First-principles data

crystal & space group & functional & lattice energy at the CCSD(T) level [kJ/mol] \\
\hline
I3Br & P-1 & CCSD(T) on pairs of molecules (with Hartree-Fock, MP2 and D4 for the rest) & 173.9 \\